Simulation summary

Formula & Case & Method & Remark & Bader charge of the reacting Si atom at the transition state [e] & Bader charge of the reacting O atom at the transition state [e] & Bader charge of the reacting Hf atom at the transition state [e] & Bader charge of the reacting C atom at the transition state [e] \\
\hline
non-crystalline SiO$_2$ with 4.1 surface OH groups per square nanometer & reaction [C2H3O2]* + HfCp2Me2 → Me* + [C2H3O2]Hf(C5H5)2Me (HfCp2Me2 = bis(cyclopentadienyl)dimethylhafnium) at a full inhibitor layer of acetic acid (bound by AcOH + OH* → C2H3O2* + H2O; 3.4 per nm²), supercell area of 1.45 nm² & r²SCAN+rVV10 & an unconfirmed saddle; one patch of a glass that a learned potential made; the slab has a lower form & 3.28 & -1.41 & 2.17 & -0.72 \\